Simulation summary

compound	case	method	remark	formation energy E_f with respect to gaseous H2 [eV]
H atom adsorbed on Rh(211) precovered with 2.2 methylcyclopentadienyl (MeCp) groups per nm²	A = 1.78 nm²	optB88-vdW//rev-vdW-DF2	the same calculation in rev-vdW-DF2 missed its lab check on clean surfaces	-0.45